Computed values

| crystal | system | theory | remark | result |
|---|---|---|---|---|
| bare bixbyite Y2O3(111) | ligand transfer O* + Hhfac → O-H* + hfac*, which hands hfac to a top Y atom (originally bonded to 5 O), 1.94 nm² cell | ωB97M-V//r2SCAN+rVV10 | not checked against measurements | ΔE_rxn (separated reactants → product) -3.52 eV; reaction energy from the separated reactants to the product, in the surface's lowest form found -3.88 eV |
| bare Co(0001) surface | reaction SiH3* → SiH2* + H* (further dissociation; following SiH4 → SiH3* + H*; the grafted Si is bonded to three Co of the surface), 0.84 nm² surface cell | RPBE//r2SCAN+rVV10 | not checked against measurements | E_rxn -0.09 eV; reaction energy for forming the product at the most favorable site found -0.14 eV |
| organosilicate glass (SiCOH) with CH2 as a quarter of its bridges (modelled as Si32C16O48H32) | reaction Si-C + H2S → Si-SH + H-C of one molecule with one Si-C bond, at one 1.85 Å bond picked as typical, with the attacked Si bonded to 2 O and 2 C, and the leaving C to 2 H and 2 Si at angles of 110°, 110° and 111° to the bond | r2SCAN on r2SCAN+rVV10 geometries | the same calculation in r2SCAN+rVV10 missed its lab check on reaction energies; the glass is a bond-switching model | E(product) − E(empty glass) − E(free molecule) 0.63 eV |
| Zn(Me-amd)(C2H5)(ads) → Zn(C2H5)(ads) + Me-amd(ads) on Ni(111) | Me-amd: N,N'-dimethylacetamidinate | rev-vdW-DF2 | this method puts whole depositions too far uphill | ΔE_r (each adsorbed species calculated separately) -0.31 eV |
| β-Si3N4(0001) surface with 6.0 NH2/nm² and 6.0 NH/nm² | reaction Ta-N-H* + Si2Cl6 → Ta-N-Si(SiCl3)Cl2* + HCl (next cycle's ligand exchange; following N-H* + TaCl5 → N-TaCl4* + HCl and then N-TaCl4* + NH3 → N-TaCl3(NH2)* + HCl and then N-TaCl3(NH2)* + NH3 → N-TaCl2(NH2)2* + HCl and then N-TaCl2(NH2)2* + NH3 → N-TaCl(NH2)3* + HCl and then N-TaCl(NH2)3* + NH3 → N-Ta(NH2)4* + HCl; the grafted Ta is bonded to one NH of the surface; SiCl3 = trichlorosilyl), 1.50 nm² supercell | HSE06-D3(BJ)//r2SCAN+rVV10 | not checked against measurements; other bonds change too | reaction energy from separated reactants to separated products -0.54 eV; relative energy of the adsorbed product state before desorption (separated reactants = 0) -1.61 eV; desorption energy of the gas-phase product 1.08 eV |
| *SiClN(CH3)2 decomposition to *N(CH3)2 + *SiCl over the Ni/Si-terminated (010) facet of NiSi (lattice constants b < a < c) | - | rev-vdW-DF2 | not checked against measurements | ΔE_r (each adsorbed species calculated separately) 0.15 eV |
| five-coordinate site of α-AlF3(01-12) | ligand transfer F* + Si(CH3)3(NMe2) → NMe2* + SiF(CH3)3, which hands NMe2 to a top Al atom (originally bonded to 5 F), 1.92 nm² surface cell | RPBE//r2SCAN+rVV10 | not checked against measurements; the product has a lower form | reaction energy from the separated reactants to the separated products 1.32 eV; product desorption energy 0.21 eV |
| La2Si2O7 glass | reaction La-O + HCl → La-Cl + H-O of one molecule with one La-O bond, single reaction site chosen for low E_product, 2.16 Å bond, first shell of attacked La: 6 O, of leaving O: 3 La, θ at O = 127° and 138° relative to the bond | r2SCAN+rVV10 | this method missed its lab check on reaction energies; a learned potential made the glass; other bonds change too; the search is unsure in glasses with a metal; the molecule falls apart with no barrier; the attacked bond doesn't fully break | E(product) − E(empty glass) − E(free molecule) -1.95 eV |
| reaction Al(hfac)Cl2* → AlCl2* + hfac* on Al/Cu-terminated θ-CuAl2(101) | hfac: hexafluoroacetylacetonate | optB88-vdW//rev-vdW-DF2 | this method puts whole depositions too far uphill; the surface itself rearranges | ΔE_r (each adsorbed species calculated separately) 0.51 eV |
| reaction Al(CH3)2* → Al(CH3)* + CH3* on Al/Rh-terminated RhAl(110) precovered with 8.9 C per nm² | surface cell area 1.01 nm² | optB88-vdW//rev-vdW-DF2 | this method puts whole depositions too far uphill; the surface itself rearranges; the layer rearranges into a lower form than its reference; the layer has a lower arrangement that the search missed; may include a further rebuilding of the surface; the layer is metastable | ΔE_r (each adsorbed species calculated separately) -0.53 eV |
| PtF2(ads) → PtF(ads) + F(ads) on the Pt(111) surface | - | RPBE//rev-vdW-DF2 | this method puts whole depositions too far uphill | ΔE_r (each adsorbed species calculated separately) -0.24 eV |
| α-cristobalite SiO2(101) with single silanols (one OH per surface Si) at 4.9 per nm² | reaction O-GaEt2* + O3 → O-GaEt(CH2CH2-OOOH)* (oxidant's insertion; following O-H* + GaEt3 → O-GaEt2* + C2H6; the grafted Ga is bonded to one O and one OH of the surface), 1.63 nm² surface cell | rev-vdW-DF2//r2SCAN+rVV10 | not checked against measurements | reaction energy ΔE, separated reactants → product -1.94 eV; reaction energy ΔE, separated reactants → product, at the most favorable site found -2.23 eV |